With r2SCAN+rVV10, we obtain for monoclinic Bi$_{2}$Se$_{3}$O$_{10}$(100)/cubic GeTe(111) a work of separation of 0.249 J/m², a shortest distance across of 2.71 Å and an interface dipole of 0.263 eV.
With r2SCAN meta-GGA, we obtain for HfTiN2 (R-3m) a strain at the best match to 4H-SiC(0001) that keeps its symmetry of 1.3 %, a smallest cell that fits 4H-SiC(0001) within 2% of 8 Å², a strain at the best simple match to 4H-SiC(0001) that keeps its symmetry of 1.3 % and a strain at the best simple match to 4H-SiC(0001) of 1.3 %.